BEEF-vdW on rescaled rev-vdW-DF2 geometries gives F at a subsurface interstitial site of Ru(0001) (the most weakly bound atom of an adsorbed layer of 5.2 F atoms/nm² (3 per cell), with the others left on the surface, most stable site 2.15 to 4.3 Å deep) (remark: the same calculation in rev-vdW-DF2 missed its lab check on pure metals; metastable, as a structure with a displaced host atom lies lower) a ΔE vs. F(ads) of 6.15 eV.